OH-terminated α-cristobalite SiO2(101) with 4.9 OH nm⁻² as single silanols, reaction O-H* + SiHMe3 → O-SiMe3* + H2 (first ligand exchange), A_cell = 1.63 nm² by transition-state theory on HSE06-D3(BJ)//r²SCAN+rVV10 (remark: r2SCAN+rVV10 missed its lab check on barriers) -> base-10 logarithm of the forward reaction rate (s⁻¹ per vacant site) for the gaseous reactant at 1 Torr and 100 °C -15.1, base-10 logarithm of the forward reaction rate (s⁻¹ per vacant site) for the gaseous reactant at 1 Torr and 200 °C -11.7, base-10 logarithm of the forward reaction rate (s⁻¹ per vacant site) for the gaseous reactant at 1 Torr and 300 °C -9.5, base-10 logarithm of the forward reaction rate (s⁻¹ per vacant site) for the gaseous reactant at 1 Torr and 400 °C -7.8, base-10 log of the elementary-step rate constant, in s⁻¹, from the adsorbed initial state at 100 °C -10.2, base-10 log of the elementary-step rate constant, in s⁻¹, from the adsorbed initial state at 200 °C -5.6
(OH + H)/Si(100)-(2×1) at one pair per dimer with all OH along the same edge of the row, reaction O-H* + Si2Cl6 → O-Si(SiCl3)Cl2* + HCl (first ligand exchange; SiCl3 = trichlorosilyl), A_cell = 1.18 nm² by transition-state theory on HSE06-D3(BJ)//r²SCAN+rVV10 (remark: r2SCAN+rVV10 missed its lab check on barriers; a higher saddle may lie on the way; a lower path may exist) -> base-10 logarithm of the forward reaction rate (s⁻¹ per vacant site) for the gaseous reactant at 1 Torr and 100 °C 1.5, base-10 logarithm of the forward reaction rate (s⁻¹ per vacant site) for the gaseous reactant at 1 Torr and 200 °C 1.0, base-10 logarithm of the forward reaction rate (s⁻¹ per vacant site) for the gaseous reactant at 1 Torr and 300 °C 0.7, base-10 logarithm of the forward reaction rate (s⁻¹ per vacant site) for the gaseous reactant at 1 Torr and 400 °C 0.5, base-10 log of the elementary-step rate constant, in s⁻¹, from the adsorbed initial state at 100 °C 5.6, base-10 log of the elementary-step rate constant, in s⁻¹, from the adsorbed initial state at 200 °C 6.9